[rev-vdW-DF2] adsorbed TaI5 on the Al-terminated (110) surface of Al3Ta at a preadsorbed Al coverage of 17.2 atoms nm⁻², in-plane cell area 1.4 nm² (remark: the surface itself rearranges): nearest-neighbour Ta_ads–Al_surf distance = 2.73 Å, nearest-neighbour I_ads–Al_surf distance = 2.84 Å, d_max(Ta-I) within the adsorbate = 3.03 Å